Simulation summary

Crystal, System, Theory, Remark, "one third of the trace of the 95Mo hyperfine tensor A, atom with the most spin, charge state +1 [MHz]"
substitutional Mo on an Al site near the amorphous Al₂O₃/amorphous InGaZnO₄ interface, "a-Al₂O₃ side, 0.6 Å from interface 2, site with 4 O nearest neighbors", HSE06, one site in one model; this method missed its lab check, 88.2